First-principles data

amorphous-phase InGaZnO$_4$, O atom (bonded to 2 In and 1 Ga; 2.73 Å from the defect) at an O vacancy holding one H (charge -1; as H on metal; the missing O was bonded to 1 In, 2 Ga and 1 Zn; nearest metals Ga at 1.8 Å, Ga at 2.1 Å, In at 2.3 Å, Zn at 2.4 Å and In at 3.7 Å) by r2SCAN meta-GGA (remark: such values missed their lab check; a learned potential made the glass; metals trap two of the electrons, and in HSE06 such forms are almost never as stable as charge +1) => quadrupole coupling C_Q of ¹⁷O 4.74 MHz, field-gradient asymmetry η 0.60